Computed values

Task: estimate the rev-vdW-DF2 result for the Al3Sc(111) slab with one Zn atom substituted at the Sc site 4.9 Å below its Al/Sc-terminated surface (remark: this method missed its lab check on pure metals).
Answer: substitution energy (Zn taken from solid Zn, Sc returned to solid Sc) 2.79 eV

Q: What does rev-vdW-DF2 give for W in place of one Al atom 2.1 Å below the Al/Ru-terminated RuAl(110) surface (remark: this method missed its lab check on pure metals)?
A: The substitution energy (W taken from solid W, Al returned to solid Al) is 0.28 eV and the segregation energy (from the like site 4.2 Å deep, negative if this site is favored) is -0.02 eV.

Task: estimate the r2SCAN+rVV10 on rescaled rev-vdW-DF2 geometries result for Rh(110) with one Rh atom 1.2 Å below the surface replaced by C (C does not stay on-site when relaxed) (remark: the same calculation in rev-vdW-DF2 missed its lab check on pure metals).
Answer: substitution energy (C taken from gaseous CH4 minus 2 H2, Rh returned to solid Rh) 2.36 eV and segregation energy (from the like site 5.2 Å deep, negative if this site is favored) -1.16 eV

Task: estimate the r2SCAN+rVV10 on rescaled rev-vdW-DF2 geometries result for Zn in place of one Si atom 0.4 Å below the Si-terminated TaSi2(10-12) surface (remark: the same calculation in rev-vdW-DF2 missed its lab check on pure metals).
Answer: substitution energy (Zn taken from solid Zn, Si returned to solid Si) 0.77 eV and segregation energy (from the like site 4.2 Å deep, negative if this site is favored) -0.26 eV

Task: estimate the RPBE on rescaled rev-vdW-DF2 geometries result for W in place of one Si atom in the top plane of the Co/Si-terminated CoSi2(110) surface (W relaxes off the site) (remark: the same calculation in rev-vdW-DF2 missed its lab check on pure metals).
Answer: substitution energy (W taken from solid W, Si returned to solid Si) 1.68 eV and segregation energy (from the like site 3.8 Å deep, negative if this site is favored) 0.70 eV

Q: What does BEEF-vdW on rescaled rev-vdW-DF2 geometries give for Cu in place of one Si atom 4.4 Å below the Si-terminated tetragonal MoSi2(112) surface (remark: the same calculation in rev-vdW-DF2 missed its lab check on pure metals)?
A: The substitution energy (Cu taken from solid Cu, Si returned to solid Si) is 1.77 eV.

Task: estimate the r2SCAN+rVV10 on rescaled rev-vdW-DF2 geometries result for Ni in place of one Pt atom 4.6 Å below the Pt(111) surface (remark: the same calculation in rev-vdW-DF2 missed its lab check on pure metals; magnetic, but relaxed without spin).
Answer: substitution energy (Ni taken from ferromagnetic solid Ni, Pt returned to solid Pt) -0.20 eV

Q: What does RPBE on rescaled rev-vdW-DF2 geometries give for Ru(10-11) with one Ru atom 4.4 Å below the surface replaced by C (C does not stay on-site when relaxed) (remark: the same calculation in rev-vdW-DF2 missed its lab check on pure metals)?
A: The substitution energy (C taken from gaseous CH4 minus 2 H2, Ru returned to solid Ru) is 4.65 eV.

Q: What does rev-vdW-DF2 give for Mg substituting for one Pd atom in the first layer of the Pd(100) surface (remark: this method missed its lab check on pure metals)?
A: The substitution energy (Mg taken from solid Mg, Pd returned to solid Pd) is -2.16 eV and the segregation energy (from the like site 3.9 Å deep, negative if this site is favored) is -0.02 eV.

Q: What does BEEF-vdW on rescaled rev-vdW-DF2 geometries give for the MnP-type RhSi(011) slab with one Sn-for-Si substitution 4.2 Å from its Si-terminated surface (shortest axis b, longest axis c) (remark: the same calculation in rev-vdW-DF2 missed its lab check on pure metals)?
A: The substitution energy (Sn taken from solid α-Sn, Si returned to solid Si) is 1.62 eV.

Task: estimate the r2SCAN+rVV10 on rescaled rev-vdW-DF2 geometries result for a single B impurity on a lattice site in the uppermost plane of the stepped (321) surface of Mo (remark: the same calculation in rev-vdW-DF2 missed its lab check on pure metals).
Answer: substitution energy (B taken from gaseous BH3 minus 3/2 H2, Mo returned to solid Mo) -1.63 eV and segregation energy (from the like site 4.0 Å deep, negative if this site is favored) -2.77 eV

Q: What does PBEsol on r2SCAN geometries give for Ge-for-W substitution in amorphous W2N (site average) (remark: not checked against measurements; a learned potential made the glass)?
A: The substitution energy (against bulk Ge and bulk W) is -0.07 eV.

Task: estimate the BEEF-vdW on rescaled rev-vdW-DF2 geometries result for Pt in place of one Al atom 1.1 Å below the Al-terminated Al3Ta(110) surface (remark: the same calculation in rev-vdW-DF2 missed its lab check on pure metals).
Answer: substitution energy (Pt taken from solid Pt, Al returned to solid Al) -0.59 eV and segregation energy (from the like site 4.0 Å deep, negative if this site is favored) -0.68 eV

Q: What does r2SCAN+rVV10 on rescaled rev-vdW-DF2 geometries give for N in place of one Cu atom 1.2 Å below the Cu(110) surface (N relaxes off the site) (remark: the same calculation in rev-vdW-DF2 missed its lab check on pure metals; metastable, as a structure with a displaced host atom lies lower)?
A: The substitution energy (N taken from gaseous NH3 minus 3/2 H2, Cu returned to solid Cu) is 2.31 eV and the segregation energy (from the like site 3.7 Å deep, negative if this site is favored) is -1.41 eV.

Q: What does rev-vdW-DF2 give for the CoAl(110) slab with one F atom substituted at the Co site 0.2 Å below its Al/Co-terminated surface (F does not stay on-site when relaxed) (remark: this method missed its lab check on pure metals; run without spin, though it may be magnetic)?
A: The substitution energy (F taken from gaseous HF minus ½ H2, Co returned to ferromagnetic solid Co) is -0.81 eV and the segregation energy (from the like site 4.1 Å deep, negative if this site is favored) is -3.17 eV.

Task: estimate the BEEF-vdW on rescaled rev-vdW-DF2 geometries result for the TiSi(210) slab with one F atom substituted at the Si site 3.4 Å below its Si/Ti-terminated surface (axes b < c < a) (remark: the same calculation in rev-vdW-DF2 missed its lab check on pure metals).
Answer: substitution energy (F taken from gaseous HF minus ½ H2, Si returned to solid Si) 1.37 eV and segregation energy (from the like site 5.0 Å deep, negative if this site is favored) -0.18 eV

Task: estimate the rev-vdW-DF2 result for a single S impurity on a subsurface Ni site 5.2 Å deep in ferromagnetic Ni(100) (remark: this method missed its lab check on pure metals).
Answer: substitution energy (S taken from gaseous H2S minus H2, Ni returned to ferromagnetic solid Ni) 0.25 eV

Q: What does BEEF-vdW on rescaled rev-vdW-DF2 geometries give for the CoSi(100) slab with one F atom substituted at the Co site 0.1 Å below its Co/Si-terminated surface (F does not stay on-site when relaxed) (remark: the same calculation in rev-vdW-DF2 missed its lab check on pure metals; the clean slab may be magnetic; metastable, as the impurity lies lower away from the site)?
A: The substitution energy (F taken from gaseous HF minus ½ H2, Co returned to ferromagnetic solid Co) is 0.03 eV.

Task: estimate the r2SCAN+rVV10 on rescaled rev-vdW-DF2 geometries result for a substitutional phosphorus impurity on a host site 4.6 Å below the stepped (211) face of iridium (remark: the same calculation in rev-vdW-DF2 missed its lab check on pure metals).
Answer: substitution energy (P taken from gaseous PH3 minus 3/2 H2, Ir returned to solid Ir) 1.30 eV

Q: What does r2SCAN+rVV10 on rescaled rev-vdW-DF2 geometries give for W substituting for one Ti atom at a depth of 4.2 Å in Al-terminated γ-TiAl(110) (reference cell for Miller indices: 4 atoms) (remark: the same calculation in rev-vdW-DF2 missed its lab check on pure metals; the slab may have a lower magnetic state)?
A: The substitution energy (W taken from solid W, Ti returned to solid Ti) is 0.69 eV.

Q: What does RPBE on rescaled rev-vdW-DF2 geometries give for Ru in place of one Ti atom in the top plane of the Si/Ti-terminated C54-TiSi2(131) surface (axes a < b < c) (remark: the same calculation in rev-vdW-DF2 missed its lab check on pure metals)?
A: The substitution energy (Ru taken from solid Ru, Ti returned to solid Ti) is -0.53 eV and the segregation energy (from the like site 4.6 Å deep, negative if this site is favored) is -0.77 eV.

Q: What does RPBE on rescaled rev-vdW-DF2 geometries give for the Si-terminated tetragonal WSi2(112) surface with one Si atom at 0.5 Å depth replaced by W (remark: the same calculation in rev-vdW-DF2 missed its lab check on pure metals)?
A: The substitution energy (W taken from solid W, Si returned to solid Si) is 1.98 eV and the segregation energy (from the like site 4.4 Å deep, negative if this site is favored) is -0.28 eV.

Q: What does RPBE on rescaled rev-vdW-DF2 geometries give for the Si-terminated NiSi2(111) surface with one Si atom at 1.4 Å depth replaced by As (remark: the same calculation in rev-vdW-DF2 missed its lab check on pure metals)?
A: The substitution energy (As taken from gaseous AsH3 minus 3/2 H2, Si returned to solid Si) is 0.66 eV and the segregation energy (from the like site 4.6 Å deep, negative if this site is favored) is 0.20 eV.

Task: estimate the rev-vdW-DF2 result for the NiSi(111) slab with one B atom substituted at the Si site 2.5 Å below its Ni/Si-terminated surface (shortest axis b, longest axis c) (remark: this method missed its lab check on pure metals).
Answer: substitution energy (B taken from gaseous BH3 minus 3/2 H2, Si returned to solid Si) 0.21 eV and segregation energy (from the like site 4.9 Å deep, negative if this site is favored) -0.05 eV

Task: estimate the PBEsol on r2SCAN geometries result for Ti-for-W substitution in amorphous W2C (site average) (remark: not checked against measurements; a learned potential made the glass).
Answer: substitution energy (against bulk Ti and bulk W) -1.60 eV

Task: estimate the BEEF-vdW on rescaled rev-vdW-DF2 geometries result for Cl in place of one Si atom 1.5 Å below the Si-terminated IrSi(011) surface (axes b < a < c) (remark: the same calculation in rev-vdW-DF2 missed its lab check on pure metals; metastable, as the impurity lies over 1 eV lower away from the site).
Answer: substitution energy (Cl taken from gaseous HCl minus ½ H2, Si returned to solid Si) 4.21 eV

Task: estimate the r2SCAN+rVV10 on rescaled rev-vdW-DF2 geometries result for substitutional In at a top-layer Ni site of the Ni-terminated δ-Ni2Si(100) surface (b < a < c setting, In relaxes off-site) (remark: the same calculation in rev-vdW-DF2 missed its lab check on pure metals; the clean slab may be magnetic).
Answer: substitution energy (In taken from gaseous InH3 minus 3/2 H2, Ni returned to ferromagnetic solid Ni) -2.38 eV

Task: estimate the rev-vdW-DF2 result for the Al-terminated Al3Ti(110) surface with one Al atom at 1.1 Å depth replaced by Sb (remark: this method missed its lab check on pure metals).
Answer: substitution energy (Sb taken from gaseous SbH3 minus 3/2 H2, Al returned to solid Al) -1.52 eV and segregation energy (from the like site 4.0 Å deep, negative if this site is favored) -0.58 eV

Q: What does r2SCAN+rVV10 on rescaled rev-vdW-DF2 geometries give for a single Ni impurity on a subsurface Co site 1.9 Å deep in ferromagnetic Co(0001) (remark: the same calculation in rev-vdW-DF2 missed its lab check on pure metals)?
A: The substitution energy (Ni taken from ferromagnetic solid Ni, Co returned to ferromagnetic solid Co) is 0.01 eV and the segregation energy (from the like site 4.0 Å deep, negative if this site is favored) is 0.04 eV.

Task: estimate the r2SCAN+rVV10 on rescaled rev-vdW-DF2 geometries result for the NiAl(110) slab with one Hf atom substituted at the Ni site 4.2 Å below its Al/Ni-terminated surface (remark: the same calculation in rev-vdW-DF2 missed its lab check on pure metals).
Answer: substitution energy (Hf taken from solid Hf, Ni returned to ferromagnetic solid Ni) 2.71 eV

Task: estimate the BEEF-vdW on rescaled rev-vdW-DF2 geometries result for Ta(110) with one Ta atom 4.6 Å below the surface replaced by Mo (remark: the same calculation in rev-vdW-DF2 missed its lab check on pure metals).
Answer: substitution energy (Mo taken from solid Mo, Ta returned to solid Ta) -0.38 eV

Q: What does BEEF-vdW on rescaled rev-vdW-DF2 geometries give for Zn in place of one Al atom 4.4 Å below the Al/Ir-terminated IrAl(110) surface (remark: the same calculation in rev-vdW-DF2 missed its lab check on pure metals)?
A: The substitution energy (Zn taken from solid Zn, Al returned to solid Al) is 1.33 eV.